Computed values

Within r²SCAN, a (11-20)-oriented surface of Pd3Au2Bi (P-3m1) is found to have a work function of 4.75 eV.

Within r2SCAN+U+rVV10, GdCuO2 (R-3m) is found to have a volume of 15.9 Å³/atom.

Within HSE, pyrochlore Sc2Si2O7 (Fd-3m) is found to have a theoretical band gap of 5.68 eV.

Bi2Se3 (Pnma) was studied in HSE06+D3, where its formation energy equals -0.42 eV/atom. When Bi2Se3 (R-3m) is measured, the formation enthalpy is -140.2 kJ/mol, or -0.2906 eV/atom (298 K).

Within r²SCAN, the (114) surface of CaZnBi2 (I4/mmm) is found to have a work function of 3.96 eV.

Ho3GaO6 (Cmc2_1) was studied in HSE (remark: 4f levels left out), where its theoretical band gap equals 5.35 eV.

Within HSE, YMoN2 (P-1) is found to have a theoretical band gap of 0.79 eV.

cubic spinel AgIn5S8 (F-43m) was studied in r²SCAN, where its formation energy equals -0.72 eV/atom.

Within r2SCAN+rVV10, a (4 0 -1)-oriented surface of SbTeSe (C2/m) is found to have a work function of 5.01 eV.

Within r²SCAN, Ba2AlGe2 (C2/m) is found to have a volume of 31.2 Å³/atom.

Within r2SCAN+rVV10, Sn3Te4 (R-3m) is found to have a bulk modulus of 33 GPa.

Within RPA, on RPBE's structures, the (10-11) surface of Hf2ZnAl3 (R-3m) is found to have an adsorption energy of CO in the RPA of -1.98 eV.